PET-MAD-S 1.6+D3(BJ) (machine-learned potential) predicts that ordered BeTe0.75Se0.25 (Amm2) has a cell volume per atom of 21.8 Å^3/atom.
GGA-PBEsol gives Ag3AlGa2Se6 (P31m) a Debye temperature from elastic constants of 209.1 K.